Calculated properties

r2SCAN gives LuMn2Si2 (I4/mmm) a formation energy of -0.61 eV/atom. PBEsol predicts that Sn2GeSiO6 (R3) has a formation energy of -1.94 eV/atom. revPBE+D3(BJ) gives Zn2GeSiN4 (Pc) (remark: doubtful: it includes the strain energy of another functional's geometry) a formation energy of -0.57 eV/atom. PBE predicts that HfTaV2Si4 (Pmmm) (remark: doubtful: it includes the strain energy of another functional's geometry) has a formation energy of -0.29 eV/atom. PBE gives TiSiO4 (titanium orthosilicate) (C2) a formation energy of -2.92 eV/atom. PBE predicts that a sheet of WMoSe2Te2 has a formation energy of -0.38 eV/atom. PBE predicts that FeCoAgPb (F-43m) has a formation energy of 0.52 eV/atom. r2SCAN predicts that Al3P2As (Imm2) (remark: doubtful: it includes the strain energy of another functional's geometry) has a formation energy of -0.71 eV/atom. PBEsol predicts that BaSrNiAsO6 (P4/nmm) has a formation energy of -1.87 eV/atom. r2SCAN gives Si2Al3 (Immm) (remark: doubtful: it includes the strain energy of another functional's geometry) a formation energy of 0.25 eV/atom. PBE gives LaFe2BSi (Cmcm) a formation energy of -0.31 eV/atom. PBE predicts that Cd8S5Se3 (P3m1) has a formation energy of -0.62 eV/atom. PBE+D3(BJ) predicts that MoReSe4 (P-6m2) has a formation energy of -0.38 eV/atom. r2SCAN predicts that RuWO5 (Amm2) (remark: doubtful: it includes the strain energy of another functional's geometry) has a formation energy of -1.71 eV/atom. r2SCAN predicts that GeSi3O8 (C2) (remark: doubtful: it includes the strain energy of another functional's geometry) has a formation energy of -2.71 eV/atom. SCAN predicts that M'-LuTaO4 (P2/c) (remark: doubtful: it includes the strain energy of another functional's geometry) has a formation energy of -3.55 eV/atom. PBE+D3(BJ) gives Al3GaO6 (R32) (remark: doubtful: it includes the strain energy of another functional's geometry) a formation energy of -2.73 eV/atom. LDA gives In3Sc2AlN6 (P31m) a formation energy of -1.01 eV/atom. LDA gives AgPd2AuGe2 (P3m1) (remark: doubtful: it includes the strain energy of another functional's geometry) a formation energy of -0.12 eV/atom. PBE predicts that Li2As3 (C2/m) has a formation energy of -0.28 eV/atom. PET-MAD-S 1.6 (machine-learned potential) gives TaNb2P3 (Immm) a formation energy of -0.65 eV/atom. LDA gives Cd5Zn2S7 (R3m) a formation energy of -0.72 eV/atom. PBEsol gives cubic lanthana (Ia-3) a formation energy of -3.52 eV/atom. Measurements on La2O3 (hexagonal, P-3m1) find a formation enthalpy of -428.7 kcal/mol, or -3.718 eV/atom (298.15 K). r2SCAN gives Mg4SnSeTe4 (R3m) (remark: doubtful: it includes the strain energy of another functional's geometry) a formation energy of -0.88 eV/atom. SevenNet-l3i5 (machine-learned potential) gives CoPtSi2 (Pmn2_1) a formation energy of -0.60 eV/atom. LDA gives Cs2CdPbI6 (Fm-3m) a formation energy of -1.40 eV/atom. PBE predicts that InFeO3 (R32) has a formation energy of -1.34 eV/atom. PET-OMat-S (machine-learned potential) predicts that Zr2SeTe3 (P-3m1) (P-3m1 order with 20% unlike pairs) (remark: doubtful: it includes the strain energy of another functional's geometry) has a formation energy of -0.88 eV/atom. rSCAN gives ZrSiGe2 (Pmm2) (remark: doubtful: it includes the strain energy of another functional's geometry) a formation energy of 0.28 eV/atom. PBE predicts that ScZn2Se3F (P-6m2) (remark: doubtful: it includes the strain energy of another functional's geometry) has a formation energy of -1.28 eV/atom. r2SCAN gives SnPBr (P3m1) (remark: doubtful: it includes the strain energy of another functional's geometry) a formation energy of -0.24 eV/atom. PBEsol gives GaInSb2 (P3m1) a formation energy of -0.06 eV/atom.